First-principles data

formula  space group  case  functional  remark  result
TiSeS  P-3m1  -  PBE+D3(BJ)  -  average DOS within approximately ±0.2 eV of the Fermi level 0.275 states/eV per atom
Sn2Mo2S7Se  P3m1  +1% [11-20] uniaxial strain  DFT-LDA  -  average DOS within approximately ±0.4 eV of the Fermi level 0.196 states/eV per atom; ΔE vs. the undeformed cell 0.816 meV per atom; axial stress under uniaxial loading (tensile positive) 1.424 GPa
P2FeGaO6  R3m  -  revPBE  -  magnetization M 0.5 μB/atom
SrCaGaTaO6  I-4  +2.4% equibiaxial strain in (001)  MACE-MPA-0 (machine-learned potential)  -  volume 13 Å3/atom
ScCuOS  Pmm2  -  DFT (PBE)  -  lowest zone-centre optic mode frequency (negative when imaginary) 88.21 1/cm
rhombohedral barium titanate  R3m  -  WC  doubtful: the result may have an error that comes from the set-up or the analysis  hole conductivity effective mass (directional harmonic mean) 1.152 mₑ
SnHfO2S  P4/mmm  under 2 GPa  DFT (PBE)  -  hole conductivity effective mass (directional harmonic mean) 0.137 mₑ
B2 rhodium aluminide  -  -  r2SCAN meta-GGA  -  average DOS within approximately ±0.2 eV of the Fermi level 0.254 states/eV per atom; average Fermi velocity 5.992 10⁵ m/s; Hill-averaged shear modulus G_H 100.7 GPa; VRH-averaged elastic modulus E 260.5 GPa; C11 318.3 GPa; C12 157.1 GPa